Calculated properties

formula & system & theory & remark & Ni dopant magnetic moment [Bohr magnetons] \\
\hline
Ni at the Σ5(001) twist GB in fcc Rh & substituting for Rh, 2.77 solute atoms per nm² & DFT (LDA) & the functionals differ on the solute's moment & 0.00 \\